Relaxed structures from a DFT study of a neutral N atom on Si's site in clean Si(001)-2×1, with its top layer of As

They can include metastable forms and reference structures, such as a clean host or a free molecule. Learned potentials proposed many of the starting structures, and made any amorphous part.

A slab (As16H32NSi207, net moment 1 μB), relaxed in r2SCAN+rVV10 with the first 64 atoms held:
256
Lattice="15.3748 0 0 0 15.3748 0 0 0 32.5" pbc="T T F"
H 1.133 1.922 6
H 2.711 1.922 6
H 4.977 1.922 6
H 6.554 1.922 6
H 8.82 1.922 6
H 10.398 1.922 6
H 12.664 1.922 6
H 14.242 1.922 6
H 1.133 5.766 6
H 2.711 5.766 6
H 4.977 5.766 6
H 6.554 5.766 6
H 8.82 5.766 6
H 10.398 5.766 6
H 12.664 5.766 6
H 14.242 5.766 6
H 1.133 9.609 6
H 2.711 9.609 6
H 4.977 9.609 6
H 6.554 9.609 6
H 8.82 9.609 6
H 10.398 9.609 6
H 12.664 9.609 6
H 14.242 9.609 6
H 1.133 13.453 6
H 2.711 13.453 6
H 4.977 13.453 6
H 6.554 13.453 6
H 8.82 13.453 6
H 10.398 13.453 6
H 12.664 13.453 6
H 14.242 13.453 6
Si 0 1.922 6.968
Si 3.844 1.922 6.968
Si 7.687 1.922 6.968
Si 11.531 1.922 6.968
Si 0 5.766 6.968
Si 3.844 5.766 6.968
Si 7.687 5.766 6.968
Si 11.531 5.766 6.968
Si 0 9.609 6.968
Si 3.844 9.609 6.968
Si 7.687 9.609 6.968
Si 11.531 9.609 6.968
Si 0 13.453 6.968
Si 3.844 13.453 6.968
Si 7.687 13.453 6.968
Si 11.531 13.453 6.968
Si 0 0 8.327
Si 3.844 0 8.327
Si 7.687 0 8.327
Si 11.531 0 8.327
Si 0 3.844 8.327
Si 3.844 3.844 8.327
Si 7.687 3.844 8.327
Si 11.531 3.844 8.327
Si 0 7.687 8.327
Si 3.844 7.687 8.327
Si 7.687 7.687 8.327
Si 11.531 7.687 8.327
Si 0 11.531 8.327
Si 3.844 11.531 8.327
Si 7.687 11.531 8.327
Si 11.531 11.531 8.327
Si 5.766 -0.001 9.688
Si 9.608 -0.002 9.68
Si 13.452 -0.001 9.688
Si 1.923 3.843 9.681
Si 5.766 3.843 9.687
Si 9.609 3.843 9.679
Si 13.452 3.843 9.688
Si 1.923 7.689 9.68
Si 5.766 7.688 9.687
Si 9.609 7.688 9.679
Si 13.452 7.688 9.688
Si 1.924 11.536 9.683
Si 5.766 11.532 9.688
Si 9.608 11.533 9.68
Si 13.452 11.533 9.688
Si 1.924 15.37 9.683
Si 1.924 1.918 11.033
Si 5.766 1.921 11.048
Si 9.607 1.921 11.033
Si 13.451 1.921 11.049
Si 1.925 5.766 11.034
Si 5.766 5.766 11.048
Si 9.608 5.766 11.032
Si 13.452 5.766 11.048
Si 1.924 9.613 11.033
Si 5.766 9.61 11.048
Si 9.607 9.61 11.033
Si 13.451 9.611 11.049
Si 9.606 13.453 11.039
Si 1.93 13.453 11.05
Si 5.767 13.453 11.052
Si 13.45 13.453 11.053
Si 0.009 1.918 12.395
Si 3.837 1.919 12.4
Si 7.695 1.921 12.4
Si 11.518 1.92 12.398
Si 0.01 5.765 12.396
Si 3.838 5.766 12.402
Si 7.695 5.765 12.399
Si 11.52 5.766 12.397
Si 0.009 9.613 12.395
Si 3.837 9.612 12.4
Si 7.695 9.61 12.4
Si 11.518 9.611 12.398
Si 0.006 13.453 12.405
Si 3.851 13.453 12.421
Si 7.693 13.453 12.408
Si 11.517 13.453 12.407
Si 0.017 3.839 13.748
Si 0.017 7.691 13.748
Si 0.009 0.002 13.762
Si 3.846 0.009 13.776
Si 7.698 0.003 13.764
Si 11.509 0.003 13.764
Si 3.833 3.84 13.756
Si 7.7 3.844 13.757
Si 11.513 3.843 13.754
Si 3.833 7.692 13.756
Si 7.699 7.687 13.757
Si 11.513 7.689 13.754
Si 0.009 11.529 13.762
Si 3.846 11.522 13.776
Si 7.698 11.528 13.764
Si 11.509 11.528 13.764
Si 1.924 -0.001 15.142
Si 5.782 0.021 15.122
Si 13.444 0.004 15.092
Si 1.923 3.841 15.137
Si 5.767 3.841 15.09
Si 9.606 3.845 15.145
Si 13.455 3.838 15.072
Si 1.923 7.69 15.137
Si 5.767 7.69 15.09
Si 9.606 7.686 15.145
Si 13.455 7.693 15.072
Si 1.924 11.532 15.141
Si 5.782 11.51 15.122
Si 13.444 11.527 15.092
Si 9.599 0.005 15.155
Si 9.599 11.526 15.155
Si 13.442 1.93 16.436
Si 5.754 5.765 16.426
Si 13.466 5.766 16.4
Si 13.442 9.601 16.436
Si 5.765 13.453 16.441
Si 13.441 13.453 16.433
Si 1.927 1.92 16.507
Si 9.599 1.931 16.527
Si 5.797 1.953 16.484
Si 1.924 5.766 16.501
Si 9.607 5.766 16.514
Si 1.927 9.611 16.507
Si 5.797 9.578 16.484
Si 9.599 9.6 16.527
Si 1.917 13.453 16.512
Si 9.597 13.453 16.519
Si 3.885 1.928 17.837
Si 11.558 1.931 17.838
Si 15.333 1.916 17.815
Si 3.88 5.765 17.828
Si 7.627 5.766 17.822
Si 11.596 5.765 17.795
Si 15.334 5.766 17.808
Si 3.885 9.603 17.837
Si 11.557 9.599 17.838
Si 15.333 9.615 17.815
Si 3.88 13.453 17.831
Si 7.637 13.453 17.844
Si 11.56 13.453 17.833
Si 15.323 13.453 17.825
Si 7.682 1.981 17.915
Si 7.682 9.55 17.915
Si 3.895 0.001 19.188
Si 7.615 0.01 19.2
Si 11.578 0.005 19.184
Si 15.301 0 19.18
Si 3.899 3.85 19.192
Si 15.321 3.839 19.157
Si 11.586 3.87 19.18
Si 3.899 7.681 19.192
Si 11.586 7.661 19.179
Si 15.322 7.692 19.157
Si 3.895 11.53 19.188
Si 7.615 11.521 19.2
Si 11.578 11.526 19.184
Si 15.301 11.531 19.18
Si 7.677 3.944 19.294
Si 7.677 7.587 19.294
Si 1.908 0.001 20.413
Si 9.598 0.063 20.417
Si 1.908 3.847 20.412
Si 1.908 7.684 20.412
Si 1.908 11.53 20.413
Si 9.598 11.468 20.417
Si 9.697 4.181 20.528
Si 9.697 7.35 20.528
Si 13.465 3.842 20.623
Si 13.466 7.689 20.622
Si 5.747 0.005 20.676
Si 13.439 0.001 20.66
Si 5.742 3.868 20.688
Si 5.743 7.663 20.688
Si 5.747 11.526 20.676
Si 13.439 11.53 20.66
N 10.007 5.765 21.386
Si 1.896 1.924 21.714
Si 9.593 2.071 21.671
Si 1.828 5.766 21.716
Si 9.593 9.46 21.67
Si 1.897 9.607 21.714
Si 1.907 13.453 21.714
Si 9.602 13.453 21.699
Si 13.435 1.932 22.05
Si 13.394 5.766 22
Si 13.435 9.599 22.05
Si 5.731 1.933 22.076
Si 5.641 5.766 22.115
Si 5.731 9.598 22.076
Si 5.746 13.453 22.081
Si 13.439 13.453 22.07
Si 11.118 5.765 22.791
Si 0.14 1.921 23.23
Si 3.633 1.931 23.248
Si 7.844 1.937 23.189
Si 11.325 1.934 23.184
Si 0.075 5.766 23.237
Si 7.701 5.766 23.223
Si 0.141 9.61 23.23
Si 3.633 9.6 23.248
Si 7.844 9.594 23.188
Si 11.325 9.597 23.184
Si 0.157 13.453 23.235
Si 3.648 13.453 23.244
Si 7.853 13.453 23.219
Si 11.343 13.453 23.227
Si 3.551 5.765 23.254
As 10.831 3.986 24.405
As 10.831 7.545 24.405
As 8.323 0.023 24.623
As 10.867 0.026 24.637
As 8.302 3.883 24.581
As 8.301 7.649 24.582
As 8.323 11.508 24.623
As 10.867 11.505 24.637
As 0.616 0.001 24.66
As 3.169 0.002 24.668
As 0.568 3.84 24.661
As 3.121 3.845 24.68
As 0.569 7.691 24.661
As 3.121 7.686 24.68
As 0.615 11.53 24.66
As 3.169 11.529 24.668

A slab (As16H32NSi207, net moment 1 μB), relaxed in r2SCAN+rVV10 with the first 64 atoms held:
256
Lattice="15.3748 0 0 0 15.3748 0 0 0 32.5" pbc="T T F"
H 1.133 1.922 6
H 2.711 1.922 6
H 4.977 1.922 6
H 6.554 1.922 6
H 8.82 1.922 6
H 10.398 1.922 6
H 12.664 1.922 6
H 14.242 1.922 6
H 1.133 5.766 6
H 2.711 5.766 6
H 4.977 5.766 6
H 6.554 5.766 6
H 8.82 5.766 6
H 10.398 5.766 6
H 12.664 5.766 6
H 14.242 5.766 6
H 1.133 9.609 6
H 2.711 9.609 6
H 4.977 9.609 6
H 6.554 9.609 6
H 8.82 9.609 6
H 10.398 9.609 6
H 12.664 9.609 6
H 14.242 9.609 6
H 1.133 13.453 6
H 2.711 13.453 6
H 4.977 13.453 6
H 6.554 13.453 6
H 8.82 13.453 6
H 10.398 13.453 6
H 12.664 13.453 6
H 14.242 13.453 6
Si 0 1.922 6.968
Si 3.844 1.922 6.968
Si 7.687 1.922 6.968
Si 11.531 1.922 6.968
Si 0 5.766 6.968
Si 3.844 5.766 6.968
Si 7.687 5.766 6.968
Si 11.531 5.766 6.968
Si 0 9.609 6.968
Si 3.844 9.609 6.968
Si 7.687 9.609 6.968
Si 11.531 9.609 6.968
Si 0 13.453 6.968
Si 3.844 13.453 6.968
Si 7.687 13.453 6.968
Si 11.531 13.453 6.968
Si 0 0 8.327
Si 3.844 0 8.327
Si 7.687 0 8.327
Si 11.531 0 8.327
Si 0 3.844 8.327
Si 3.844 3.844 8.327
Si 7.687 3.844 8.327
Si 11.531 3.844 8.327
Si 0 7.687 8.327
Si 3.844 7.687 8.327
Si 7.687 7.687 8.327
Si 11.531 7.687 8.327
Si 0 11.531 8.327
Si 3.844 11.531 8.327
Si 7.687 11.531 8.327
Si 11.531 11.531 8.327
Si 1.921 0 9.68
Si 5.766 0 9.689
Si 9.61 0 9.68
Si 13.453 0 9.697
Si 1.922 3.844 9.678
Si 5.766 3.844 9.687
Si 9.609 3.844 9.678
Si 13.453 3.845 9.689
Si 1.922 7.687 9.679
Si 5.766 7.687 9.688
Si 9.609 7.687 9.679
Si 13.453 7.687 9.69
Si 1.922 11.53 9.678
Si 5.766 11.531 9.687
Si 9.61 11.53 9.678
Si 13.453 11.53 9.689
Si 1.92 1.924 11.033
Si 9.611 1.924 11.033
Si 1.921 5.766 11.033
Si 5.766 5.766 11.049
Si 9.61 5.766 11.033
Si 1.922 9.609 11.033
Si 5.766 9.609 11.049
Si 9.61 9.609 11.033
Si 1.92 13.451 11.033
Si 9.611 13.451 11.033
Si 5.766 1.924 11.05
Si 13.453 1.929 11.059
Si 13.453 5.766 11.053
Si 13.453 9.609 11.053
Si 13.453 13.446 11.058
Si 5.765 13.451 11.05
Si 0.014 1.931 12.407
Si 3.832 1.925 12.398
Si 7.699 1.925 12.398
Si 11.517 1.931 12.408
Si 0.012 5.767 12.402
Si 3.834 5.766 12.398
Si 7.697 5.766 12.398
Si 11.519 5.767 12.402
Si 0.012 9.608 12.402
Si 3.834 9.608 12.398
Si 7.697 9.608 12.398
Si 11.519 9.608 12.402
Si 0.014 13.444 12.407
Si 11.517 13.444 12.407
Si 3.832 13.45 12.398
Si 7.699 13.45 12.398
Si 0.014 0 13.753
Si 3.826 0 13.751
Si 7.705 0 13.751
Si 11.517 0 13.753
Si 3.827 3.847 13.758
Si 7.704 3.847 13.758
Si 0.025 3.855 13.773
Si 11.506 3.855 13.773
Si 0.018 7.687 13.761
Si 3.83 7.687 13.756
Si 7.701 7.687 13.756
Si 11.513 7.687 13.761
Si 0.025 11.52 13.773
Si 3.827 11.528 13.758
Si 7.704 11.528 13.758
Si 11.506 11.52 13.773
Si 1.919 0 15.139
Si 5.765 0 15.07
Si 9.612 0 15.139
Si 13.453 0 15.08
Si 5.765 3.844 15.078
Si 13.453 3.848 15.087
Si 5.765 7.687 15.082
Si 13.453 7.687 15.083
Si 5.766 11.53 15.078
Si 13.453 11.526 15.087
Si 1.937 3.864 15.171
Si 9.594 3.864 15.171
Si 1.927 7.687 15.152
Si 9.604 7.687 15.151
Si 1.937 11.511 15.171
Si 9.594 11.511 15.17
Si 5.765 1.919 16.415
Si 13.453 1.922 16.425
Si 5.766 5.764 16.424
Si 13.453 5.77 16.431
Si 5.765 9.611 16.424
Si 13.453 9.605 16.431
Si 5.765 13.455 16.415
Si 13.453 13.453 16.425
Si 1.919 1.922 16.511
Si 9.612 1.922 16.511
Si 1.919 13.453 16.511
Si 9.613 13.453 16.511
Si 1.951 5.796 16.556
Si 9.581 5.796 16.556
Si 1.95 9.579 16.556
Si 9.581 9.579 16.555
Si 3.889 1.919 17.812
Si 7.642 1.92 17.811
Si 11.58 1.921 17.828
Si 15.326 1.921 17.828
Si 11.573 5.77 17.831
Si 15.333 5.77 17.831
Si 11.573 9.605 17.831
Si 15.333 9.605 17.831
Si 3.889 13.455 17.811
Si 7.642 13.455 17.811
Si 11.58 13.454 17.827
Si 15.326 13.454 17.828
Si 3.941 5.813 17.882
Si 7.591 5.813 17.882
Si 3.94 9.562 17.881
Si 7.591 9.563 17.881
Si 3.908 0 19.167
Si 7.622 0 19.167
Si 11.601 0 19.188
Si 15.304 0 19.188
Si 3.912 3.845 19.159
Si 7.619 3.845 19.159
Si 11.598 3.843 19.183
Si 15.308 3.843 19.183
Si 11.559 7.687 19.185
Si 15.347 7.687 19.185
Si 3.912 11.53 19.158
Si 7.62 11.53 19.158
Si 11.598 11.531 19.183
Si 15.309 11.531 19.183
Si 4.154 7.688 19.338
Si 7.377 7.688 19.338
Si 1.924 0 20.396
Si 9.606 0 20.396
Si 1.929 3.846 20.392
Si 9.603 3.846 20.392
Si 2.018 7.687 20.378
Si 9.513 7.687 20.378
Si 1.929 11.529 20.392
Si 9.603 11.529 20.392
Si 5.765 0 20.641
Si 5.766 3.934 20.625
N 5.765 7.69 20.57
Si 5.766 11.439 20.624
Si 13.453 0 20.688
Si 13.453 3.845 20.675
Si 13.453 7.687 20.674
Si 13.453 11.53 20.675
Si 1.928 1.923 21.694
Si 9.604 1.923 21.694
Si 1.912 5.777 21.678
Si 9.619 5.777 21.678
Si 1.912 9.597 21.678
Si 9.62 9.597 21.677
Si 1.927 13.451 21.694
Si 9.603 13.451 21.694
Si 5.765 6.044 21.804
Si 5.766 9.327 21.799
Si 5.766 1.965 22.03
Si 5.765 13.409 22.03
Si 13.453 1.929 22.094
Si 13.453 5.766 22.087
Si 13.453 9.609 22.088
Si 13.453 13.445 22.094
Si 3.729 5.844 23.101
Si 7.802 5.843 23.1
Si 3.73 9.529 23.098
Si 7.802 9.529 23.098
Si 0.197 1.931 23.236
Si 3.69 1.927 23.199
Si 7.841 1.928 23.198
Si 11.334 1.93 23.237
Si 0.191 5.777 23.227
Si 11.34 5.777 23.227
Si 0.191 9.598 23.228
Si 11.34 9.596 23.227
Si 0.197 13.443 23.237
Si 3.69 13.447 23.198
Si 7.84 13.446 23.198
Si 11.334 13.444 23.236
As 3.234 0 24.634
As 8.296 -0.001 24.634
As 0.739 3.862 24.635
As 3.301 3.897 24.564
As 8.229 3.896 24.563
As 10.792 3.862 24.635
As 3.24 7.687 24.592
As 8.291 7.687 24.593
As 0.741 11.512 24.635
As 3.303 11.477 24.562
As 8.228 11.476 24.562
As 10.79 11.511 24.635
As 0.683 0 24.654
As 10.847 -0.001 24.654
As 0.686 7.687 24.651
As 10.845 7.687 24.651

A slab (As16H32NSi207, net moment 1 μB), relaxed in r2SCAN+rVV10 with the first 64 atoms held:
256
Lattice="15.3748 0 0 0 15.3748 0 0 0 32.5" pbc="T T F"
H 1.133 1.922 6
H 2.711 1.922 6
H 4.977 1.922 6
H 6.554 1.922 6
H 8.82 1.922 6
H 10.398 1.922 6
H 12.664 1.922 6
H 14.242 1.922 6
H 1.133 5.766 6
H 2.711 5.766 6
H 4.977 5.766 6
H 6.554 5.766 6
H 8.82 5.766 6
H 10.398 5.766 6
H 12.664 5.766 6
H 14.242 5.766 6
H 1.133 9.609 6
H 2.711 9.609 6
H 4.977 9.609 6
H 6.554 9.609 6
H 8.82 9.609 6
H 10.398 9.609 6
H 12.664 9.609 6
H 14.242 9.609 6
H 1.133 13.453 6
H 2.711 13.453 6
H 4.977 13.453 6
H 6.554 13.453 6
H 8.82 13.453 6
H 10.398 13.453 6
H 12.664 13.453 6
H 14.242 13.453 6
Si 0 1.922 6.968
Si 3.844 1.922 6.968
Si 7.687 1.922 6.968
Si 11.531 1.922 6.968
Si 0 5.766 6.968
Si 3.844 5.766 6.968
Si 7.687 5.766 6.968
Si 11.531 5.766 6.968
Si 0 9.609 6.968
Si 3.844 9.609 6.968
Si 7.687 9.609 6.968
Si 11.531 9.609 6.968
Si 0 13.453 6.968
Si 3.844 13.453 6.968
Si 7.687 13.453 6.968
Si 11.531 13.453 6.968
Si 0 0 8.327
Si 3.844 0 8.327
Si 7.687 0 8.327
Si 11.531 0 8.327
Si 0 3.844 8.327
Si 3.844 3.844 8.327
Si 7.687 3.844 8.327
Si 11.531 3.844 8.327
Si 0 7.687 8.327
Si 3.844 7.687 8.327
Si 7.687 7.687 8.327
Si 11.531 7.687 8.327
Si 0 11.531 8.327
Si 3.844 11.531 8.327
Si 7.687 11.531 8.327
Si 11.531 11.531 8.327
Si 1.92 0.001 9.679
Si 5.766 0.002 9.688
Si 9.611 0.001 9.679
Si 13.453 0.007 9.697
Si 1.921 3.844 9.678
Si 5.766 3.844 9.687
Si 9.61 3.844 9.678
Si 13.453 3.845 9.689
Si 1.921 7.685 9.679
Si 5.766 7.686 9.687
Si 9.61 7.685 9.679
Si 13.453 7.685 9.69
Si 1.921 11.53 9.679
Si 5.766 11.531 9.687
Si 9.61 11.53 9.679
Si 13.453 11.529 9.691
Si 1.919 1.924 11.034
Si 9.612 1.924 11.034
Si 1.921 5.764 11.034
Si 5.766 5.764 11.049
Si 9.61 5.764 11.034
Si 1.92 9.606 11.033
Si 5.766 9.608 11.048
Si 9.611 9.606 11.033
Si 1.917 13.453 11.031
Si 5.765 13.454 11.047
Si 9.614 13.453 11.031
Si 5.766 1.925 11.051
Si 13.453 1.934 11.065
Si 13.453 5.763 11.054
Si 13.453 9.605 11.054
Si 13.453 13.453 11.052
Si 0.016 1.935 12.414
Si 3.831 1.925 12.398
Si 7.701 1.925 12.398
Si 11.516 1.935 12.414
Si 0.011 5.761 12.404
Si 3.834 5.764 12.398
Si 7.698 5.764 12.398
Si 11.52 5.761 12.404
Si 0.011 9.602 12.405
Si 3.833 9.606 12.396
Si 7.698 9.606 12.396
Si 11.52 9.602 12.405
Si 0.008 13.45 12.404
Si 11.523 13.45 12.404
Si 3.83 13.457 12.391
Si 7.701 13.457 12.391
Si 3.824 11.534 13.743
Si 7.707 11.534 13.743
Si 0.013 0.003 13.756
Si 3.826 0.002 13.752
Si 7.705 0.002 13.752
Si 11.518 0.003 13.756
Si 3.827 3.845 13.761
Si 7.705 3.845 13.761
Si 0.03 3.857 13.788
Si 11.501 3.857 13.788
Si 0.018 7.678 13.765
Si 3.83 7.684 13.755
Si 7.701 7.684 13.755
Si 11.514 7.678 13.765
Si 0.013 11.523 13.762
Si 11.518 11.523 13.762
Si 1.92 0.007 15.141
Si 5.766 0.004 15.073
Si 9.611 0.007 15.141
Si 5.766 3.837 15.078
Si 13.453 3.84 15.097
Si 5.766 7.684 15.082
Si 13.453 7.671 15.09
Si 1.926 11.527 15.144
Si 5.766 11.545 15.054
Si 9.605 11.527 15.144
Si 13.453 11.51 15.095
Si 13.453 15.368 15.085
Si 1.947 3.87 15.189
Si 9.584 3.87 15.189
Si 1.929 7.678 15.153
Si 9.602 7.678 15.153
Si 5.766 1.92 16.426
Si 13.453 1.911 16.435
Si 5.766 5.753 16.423
Si 13.453 5.757 16.446
Si 5.765 9.63 16.391
Si 13.453 9.581 16.446
Si 13.453 13.441 16.426
Si 5.766 13.457 16.411
Si 1.926 1.923 16.524
Si 9.605 1.923 16.524
Si 1.924 9.598 16.512
Si 9.607 9.598 16.512
Si 1.915 13.456 16.502
Si 9.616 13.456 16.502
Si 1.974 5.8 16.586
Si 9.558 5.8 16.586
Si 3.896 1.933 17.833
Si 7.635 1.933 17.833
Si 11.576 1.904 17.836
Si 15.33 1.904 17.836
Si 11.564 5.749 17.841
Si 15.342 5.749 17.841
Si 3.905 9.616 17.804
Si 7.626 9.616 17.804
Si 11.564 9.579 17.836
Si 15.342 9.579 17.836
Si 11.578 13.434 17.825
Si 15.328 13.434 17.825
Si 3.883 13.472 17.803
Si 7.648 13.472 17.803
Si 3.979 5.826 17.922
Si 7.553 5.826 17.922
Si 3.904 11.544 19.136
Si 7.627 11.544 19.136
Si 3.911 0.002 19.178
Si 7.62 0.002 19.178
Si 3.928 3.846 19.209
Si 7.603 3.846 19.209
Si 11.589 3.822 19.196
Si 15.317 3.822 19.196
Si 0.011 7.657 19.2
Si 11.52 7.657 19.2
Si 11.596 11.507 19.181
Si 15.31 11.507 19.181
Si 11.597 15.35 19.189
Si 15.309 15.35 19.189
Si 4.212 7.801 19.274
Si 7.319 7.801 19.274
N 5.766 8.117 20.212
Si 1.932 3.809 20.419
Si 9.599 3.809 20.419
Si 2.082 7.643 20.396
Si 9.449 7.643 20.396
Si 1.931 11.495 20.386
Si 9.6 11.495 20.386
Si 1.926 15.344 20.405
Si 9.605 15.345 20.404
Si 5.765 11.478 20.593
Si 5.765 3.792 20.713
Si 13.453 3.812 20.677
Si 13.453 7.662 20.665
Si 13.453 11.492 20.672
Si 5.766 15.331 20.661
Si 13.453 15.33 20.679
Si 5.766 9.319 21.613
Si 1.927 1.881 21.72
Si 9.604 1.881 21.719
Si 1.962 5.726 21.721
Si 9.57 5.726 21.721
Si 1.906 9.557 21.672
Si 9.626 9.557 21.672
Si 1.929 13.412 21.692
Si 9.602 13.412 21.692
Si 5.766 13.386 22.03
Si 5.765 1.857 22.104
Si 13.453 1.877 22.078
Si 13.453 5.74 22.074
Si 13.453 9.572 22.091
Si 13.453 13.399 22.092
Si 5.766 5.552 22.278
Si 3.757 9.439 23.035
Si 7.775 9.439 23.034
Si 0.172 1.866 23.236
Si 11.358 1.866 23.236
Si 0.185 5.731 23.221
Si 11.346 5.73 23.221
Si 0.194 9.548 23.229
Si 11.337 9.549 23.229
Si 0.198 13.389 23.235
Si 3.692 13.392 23.195
Si 7.839 13.392 23.195
Si 11.333 13.389 23.234
Si 3.662 1.86 23.26
Si 7.869 1.859 23.26
Si 3.657 5.663 23.304
Si 7.875 5.664 23.305
As 3.344 11.391 24.521
As 8.187 11.391 24.521
As 3.236 7.653 24.619
As 8.296 7.654 24.619
As 0.777 11.456 24.624
As 10.754 11.456 24.624
As 0.605 3.794 24.655
As 3.147 3.752 24.72
As 8.383 3.752 24.719
As 10.925 3.794 24.655
As 0.681 7.638 24.655
As 10.85 7.638 24.655
As 0.657 15.313 24.661
As 3.208 15.29 24.66
As 8.324 15.29 24.66
As 10.874 15.313 24.661
